Calculated properties

## monoclinic ZrO2 (space group P21/c), +2% uniaxial strain along [001], other dimensions held
DFT-LDA results
mean nearest-neighbor separation: 2.077 Å
minimum first-shell coordination distance d_min of Zr: 2.042 Å
maximum distance from Zr to its first-shell neighbors: 2.258 Å

## B27 titanium monosilicide, +1% uniaxial strain along [010], other dimensions held
GGA-PBEsol results
mean nearest-neighbor separation: 2.476 Å
minimum first-shell coordination distance d_min of Si: 2.403 Å
maximum distance from Si to its first-shell neighbors: 2.739 Å

## Mg2SnSe6Te, sheet
GGA-PBE results
mean nearest-neighbor separation: 2.614 Å
thickness d from the bottommost to the topmost atom: 3.848 Å
lattice parameter along the a axis: 7.062 Å
Te-site bond distance averaged over the first neighbor shell: 2.806 Å

## MnBr2, sheet
GGA-PBEsol results
remark: not the ground state
mean nearest-neighbor separation: 2.663 Å
thickness d from the bottommost to the topmost atom: 3.006 Å
lattice parameter along the a axis: 3.808 Å
mean Mn-site bond distance (CN = 6): 2.663 Å

## NbTiV2Si4 (space group Pmmm), +2% biaxial strain in the (010) plane, other dimensions held
GGA-PBEsol results
mean nearest-neighbor separation: 2.543 Å
minimum first-shell coordination distance d_min of Nb: 2.657 Å
maximum distance from Nb to its first-shell neighbors: 2.931 Å

## tetragonal strontium titanium oxide, +3% shear strain between [110] and [001]
GGA-PBEsol results
mean nearest-neighbor separation: 2.082 Å
minimum first-shell coordination distance d_min of Sr: 2.598 Å
maximum distance from Sr to its first-shell neighbors: 2.996 Å

## Ag2La2Si3O10 (space group I4/mmm), on the lattice of Na2La2Si3O10
r2SCAN meta-GGA results
mean nearest-neighbor separation: 1.893 Å
mean Ag-site bond distance (CN = 5): 2.499 Å

## marcasite-type osmium diphosphide, +1.6% uniaxial strain along [010], other dimensions held
GGA-PBE results
mean nearest-neighbor separation: 2.311 Å
minimum first-shell coordination distance d_min of Os: 2.390 Å
maximum distance from Os to its first-shell neighbors: 2.404 Å

## HgGa2S4 (mercury gallium sulfide) (space group I-4), on the lattice of MnGa2S4
GGA-PBEsol results
mean nearest-neighbor separation: 2.322 Å
mean Hg-site bond distance (CN = 4): 2.510 Å

## ZnCdNi4O8 (space group F-43m), on the lattice of ZnCdRh4O8
GGA-PBEsol results
mean nearest-neighbor separation: 2.024 Å
mean Ni-site bond distance (CN = 6): 2.009 Å

## MoN (molybdenum mononitride) (space group P63/mmc), -4.5% uniaxial strain along [0001], other dimensions held
GGA-PBE results
mean nearest-neighbor separation: 2.129 Å
minimum first-shell coordination distance d_min of N: 2.117 Å
maximum distance from N to its first-shell neighbors: 2.165 Å

## LaZn3Si2 (space group P6/mmm), on the lattice of LaAg3Si2
GGA-PBEsol results
mean nearest-neighbor separation: 2.725 Å
mean Zn-site bond distance (CN = 8): 2.734 Å

## WCu (space group P4/nmm), +1.6% biaxial strain in the (100) plane, other dimensions held
GGA-PBEsol results
mean nearest-neighbor separation: 2.589 Å
minimum first-shell coordination distance d_min of W: 2.638 Å
maximum distance from W to its first-shell neighbors: 3.228 Å

## ordered CuCl0.25I0.75 (space group Cm), +1.8% shear strain between [001] and [010]
GGA-PBEsol results
mean nearest-neighbor separation: 2.444 Å
minimum first-shell coordination distance d_min of Cl: 2.329 Å
maximum distance from Cl to its first-shell neighbors: 2.418 Å

## Ru2PdIrSi2 (space group P-6m2), on the lattice of Ru2PdNiSi2
GGA-PBE results
mean nearest-neighbor separation: 2.462 Å
mean Ir-site bond distance (CN = 3): 2.341 Å

## ordered In1.5Al0.5O3 (space group R3), +1.5% uniaxial strain along [1-100], other dimensions held
GGA-PBEsol results
mean nearest-neighbor separation: 2.005 Å
minimum first-shell coordination distance d_min of Al: 1.920 Å
maximum distance from Al to its first-shell neighbors: 1.999 Å

## WS2, sheet
GGA-PBE results
mean nearest-neighbor separation: 2.420 Å
thickness d from the bottommost to the topmost atom: 3.145 Å
lattice parameter along the a axis: 3.186 Å
mean W-site bond distance (CN = 6): 2.420 Å

## CsAgF3 perovskite, +4.5% biaxial strain in the (001) plane, other dimensions held
GGA-PBE results
mean nearest-neighbor separation: 2.335 Å
minimum first-shell coordination distance d_min of Cs: 3.291 Å
maximum distance from Cs to its first-shell neighbors: 3.439 Å

## HfVB2 (space group Pmn21), +2.25% shear strain between [001] and [010]
GGA-PBEsol results
mean nearest-neighbor separation: 2.068 Å
minimum first-shell coordination distance d_min of V: 2.226 Å
maximum distance from V to its first-shell neighbors: 2.315 Å

## CrTiCN (space group Cm), +1.5% biaxial strain in the (001) plane, other dimensions held
GGA-PBEsol results
mean nearest-neighbor separation: 2.073 Å
minimum first-shell coordination distance d_min of N: 2.103 Å
maximum distance from N to its first-shell neighbors: 2.125 Å

## Sr2CaTi2O7 (space group I4mm), +0.75% shear strain between [001] and [110]
GGA-PBE results
remark: doubtful: the cells may differ in a second way, such as a distortion that only some of them made, so their differences needn't come from the stated change
mean nearest-neighbor separation: 2.076 Å
minimum first-shell coordination distance d_min of Sr: 2.397 Å
maximum distance from Sr to its first-shell neighbors: 2.831 Å

## Ga2CO (space group P3m1), -1.5% uniaxial strain along [11-20], other dimensions held
GGA-PBEsol results
mean nearest-neighbor separation: 1.958 Å
minimum first-shell coordination distance d_min of O: 2.028 Å
maximum distance from O to its first-shell neighbors: 2.105 Å

## TiVCo2 (space group Pmm2), +2.4% biaxial strain in the (001) plane, other dimensions held
GGA-PBE results
mean nearest-neighbor separation: 2.514 Å
minimum first-shell coordination distance d_min of Ti: 2.515 Å
maximum distance from Ti to its first-shell neighbors: 3.211 Å

## KSrHfBiO6 (space group F-43m), +1.5% biaxial strain in the (111) plane, other dimensions held
GGA-PBE results
mean nearest-neighbor separation: 2.260 Å
minimum first-shell coordination distance d_min of Sr: 2.919 Å
maximum distance from Sr to its first-shell neighbors: 3.015 Å

## MgZn5O6 (space group P3m1), +1.6% biaxial strain in the (10-10) plane, other dimensions held
GGA-PBE results
mean nearest-neighbor separation: 2.020 Å
minimum first-shell coordination distance d_min of Mg: 2.004 Å
maximum distance from Mg to its first-shell neighbors: 2.024 Å

## CsBiF6 (caesium hexafluorobismuthate) (space group R-3), +5.4% shear strain between [1-100] and [0001]
GGA-PBE results
remark: doubtful: the cell may not be fully relaxed
mean nearest-neighbor separation: 2.182 Å

## ScY3O6 (space group P-3m1), on the lattice of ScIn3O6
GGA-PBE results
mean nearest-neighbor separation: 2.150 Å
Y-site bond distance averaged over the first neighbor shell: 2.173 Å

## chalcopyrite silver indium diselenide, +2% biaxial strain in the (001) plane, other dimensions held
GGA-PBEsol results
mean nearest-neighbor separation: 2.640 Å
minimum first-shell coordination distance d_min of Ag: 2.649 Å
maximum distance from Ag to its first-shell neighbors: 2.649 Å

## Li2InFeO4 (space group I-4m2), +2.4% shear strain between [100] and [001]
DFT-LDA results
mean nearest-neighbor separation: 1.998 Å
minimum first-shell coordination distance d_min of Li: 2.043 Å
maximum distance from Li to its first-shell neighbors: 2.246 Å

## InPO4 (indium(III) phosphate) (space group P3121), +1.5% shear strain between [1-100] and [11-20]
r2SCAN meta-GGA results
mean nearest-neighbor separation: 1.619 Å
minimum first-shell coordination distance d_min of In: 2.030 Å
maximum distance from In to its first-shell neighbors: 2.063 Å

## In3Ga2PAs4 (space group Imm2), +6.75% shear strain between [001] and [010]
GGA-PBE results
mean nearest-neighbor separation: 2.544 Å
minimum first-shell coordination distance d_min of P: 2.462 Å
maximum distance from P to its first-shell neighbors: 2.619 Å

## Mo2ReS3Se3, 2D form, -1% biaxial strain in its plane
GGA-PBE results
mean nearest-neighbor separation: 2.436 Å
thickness d from the bottommost to the topmost atom: 3.451 Å
minimum first-shell coordination distance d_min of Re: 2.400 Å
maximum distance from Re to its first-shell neighbors: 2.541 Å